Task: estimate the r2SCAN shifted to the HSE06 gap result for Tl2OsO2F4 (space group C2/m).
Answer: 589 nm refractive index for polarization 37° off the c-axis 1.86, refractive index for 589 nm light polarised parallel to the b-axis 1.94 and principal refractive index at 589 nm (39° from a) 2.40

Task: estimate the r²SCAN result for SrPd3AuIn (space group P-6m2).
Answer: interband part of Im ε(ω) at a photon energy of 0.5 eV 64, interband part of Im ε(ω) at a photon energy of 0.75 eV 22, interband part of Im ε(ω) at a photon energy of 1 eV 19, interband part of Im ε(ω) at a photon energy of 1.25 eV 23, interband part of Im ε(ω) at a photon energy of 1.5 eV 21 and interband part of Im ε(ω) at a photon energy of 2 eV 15

Task: estimate the HSE06 result for the rhodium sulfide Rh2S3 (space group R-3, No. 148).
Answer: calculated bandgap energy 0.73 eV
Experimentally, Rh2S3 (orthorhombic, Pbcn) has a band gap of 0.8 eV (thermal gap).

Q: What does r²SCAN give for the strontium indium germanide SrIn2Ge (space group P21/m, No. 11)?
A: The average Bader volume of Sr is 21.9 Å^3, the average Bader volume of In is 31.0 Å^3 and the average Bader volume of Ge is 29.1 Å^3.